Calculations on a substrate-free HfO2 film with a thickness of 6 cation layers, cut parallel to the (001) plane of the polar Pca21 crystal (polar direction c, 26 Å² surface cell with 1 H⁺ attached to the negative face and 1 F⁻ to the positive face) with HSE06 on r2SCAN+rVV10 geometries (remark: not checked against measurements; sensitive to the arrangement of H; the k-mesh can miss a band edge) yield an ionization potential (IP) on the positive-polarization side of 7.12 eV, an ionization potential (IP) of the negative polar face of 7.14 eV, a P+ surface electron affinity of 2.10 eV, an electron affinity (EA) on the face with negative polarisation charge of 2.12 eV and a calculated band-gap energy (counting any surface states) of 5.02 eV.